First-principles data

Formula  Symmetry  System  Method  Remark  Specific surface energy [J/m²]
Cr18Si5O33(CH3)5(BO3)  P3  (0001) facet  r²SCAN+U+rVV10  -  0.07
Nb2Ga2Sr3BaO12(102)  P4_2/mcm  -  r2SCAN  -  1.34
Cd26CuSe26I(110)  F-43m  -  r2SCAN  -  0.36
Zn8CuCa7O16(120)  Pmn2_1  -  PBEsol  -  1.20
In4Pt2Sc5(310)  Pbam  -  r2SCAN  -  1.31
ZrGe8Si3Se24(110)  P1  -  r²SCAN+rVV10  perhaps lowered by a distortion  0.54
Zr3Hf4PbO16(111)  P1  -  r2SCAN  -  1.25
Zr15HgPb16O48(01-12)  R3  -  r2SCAN  perhaps lowered by a distortion  0.86
Al7Ga8Cu16LaTe32(110)  P-4  -  r2SCAN  -  0.37
AlMg14CuO16(001)  Pmmm  -  r2SCAN  may be polar  1.11
CdHgK4Te2(0001)  R-3m  -  r²SCAN+rVV10  -  0.27
TaZr4Hf3C4N4(0001)  P6_3/mmc  -  r2SCAN  -  2.91
Zr2Pm2O7 pyrochlore(211)  -  -  r2SCAN  -  1.82
Sn4In7Zn4MoSb15Br(10-1)  P1  -  r²SCAN+rVV10  -  0.58
Os3AsP5(310)  Pmn2_1  -  r²SCAN+rVV10  -  2.00
Sn2K6SiS9(001)  Pnma  -  r2SCAN  -  0.25
HgBe2Te3  Cc  (010) surface  r²SCAN+rVV10  -  0.41
RuTcV6(001)  I4/mmm  -  r2SCAN  -  3.62
Fe4Ti2GeSi(112)  P4/mmm  no spin  PBEsol  -  2.79
Ge23RuN32(210)  P-43m  -  r2SCAN  may be polar  2.09
CdAs2O6  P-31m  (10-12) surface  r²SCAN+rVV10  -  1.12
Cd2GeSiP4(103)  I-4  -  r2SCAN  may be polar  0.87
SnZn2GeN4(100)  Pc  -  r²SCAN+rVV10  -  1.95
MgHf(BO3)2  R-3  (10-17) surface  r2SCAN  -  1.00